crystal  space group  method  remark  In2ClI–In2BrI mixing energy (C2/m endmembers as reference) [meV per atom]
In4BrClI2  Cm, No. 8  LDA (VWN)  doubtful: it includes the strain energy of another functional's geometry  2.202